With PET-MAD-S 1.6 (machine-learned potential), we obtain for the cesium potassium fluoride Cs4KF5 (No. 79) an enthalpy of formation of -2.88 eV per atom.